1. Ca2Rh3Zn (R-3m), (10-11) surface: r²SCAN (remark: on (10−11), nearest to Rh) dissociative adsorption barrier of gas-phase N₂ (r2SCAN) 0.87 eV, energy barrier for N₂ dissociation from the molecularly adsorbed state (r²SCAN) 2.36 eV, E_TS for N₂ dissociation in r2SCAN 0.87 eV, r²SCAN co-adsorption energy of adjacent N₂ fragments 0.21 eV
2. LaMnNi4 (P-6m2): r²SCAN elastic shear modulus 56 GPa, elastic modulus 148 GPa
3. Zr₂₄W₇N₄₈Se (Cm): r²SCAN formation energy from the elements -1.36 eV per atom
4. CdBeS2 (Pna21): a search for surface states (r²SCAN) (remark: may differ on a face or cut of like energy) calculated intrusion of empty surface bands into the bulk gap 0.00 eV, calculated in-gap extent of occupied surface states above the bulk VBM 0.00 eV, calculated combined extension of occupied and unoccupied surface states into the gap 0.00 eV
5. Mn₆FeZnN₂ (P4/mmm): r²SCAN bulk modulus K 124 GPa
6. Ta₄Pd (P4/nmm): r²SCAN volumetric mass density 15.87 g/cm3, decomposition energy ΔE_d (compound minus competing phases) 6 meV per atom, atomization energy per atom 7.34 eV per atom, total DOS at the Fermi energy 0.94 per eV per atom
7. Ag₂HgGeSeS₃ (Cm): r²SCAN bulk modulus K 53 GPa
8. PtS (R3̄m): r²SCAN+rVV10 volumetric mass density 10.68 g/cm3, decomposition energy ΔE_d (compound minus competing phases) 206 meV per atom, atomization energy per atom 4.91 eV per atom, total DOS at the Fermi energy 0.50 per eV per atom; vs experiment: PtS (P42/mmc): cohesive energy 921 kJ/mol (heats of formation); PtS (cooperite, tetragonal, P42/mmc): density 10.04 g/cm³